ZnTe in F-43m; AFQMC; B_0: 50 GPa [observed: bulk modulus 51 GPa (cubic ZnS type, mean cation polyhedral modulus, equals crystal's by symmetry)]
LiAgPb2Br6 in R3, No. 146, at the lattice parameters of LiAgPb2Cl6; DFT-PBEsol; minimum optical phonon frequency ω_min at the Γ point (imaginary modes negative): 36.50 cm⁻¹; direction-averaged optical dielectric constant: 5.726; polarization-averaged long-wavelength refractive index: 2.393; optical anisotropy Δn (n_e − n_o): -0.103
ZrNbVN3 in Cm, No. 8; DFT (r2SCAN); D(E) averaged from about 0.2 eV below to about 0.2 eV above E_F: 0.535 states/eV per atom; isotropically averaged Drude plasma energy: 2.880 eV; directionally averaged resistivity–mean free path product: 16.39 10⁻¹⁶ Ω m²
AsF4 in P1, No. 1, P = 3 GPa; rVV10; a-axis lattice constant: 4.630 Å; cell parameter along the b axis: 4.554 Å; lattice constant c: 6.500 Å; crystallographic density D_x: 4.028 g/cm3; average nearest-neighbor distance: 1.769 Å; shortest As–neighbor distance in the first coordination shell: 1.732 Å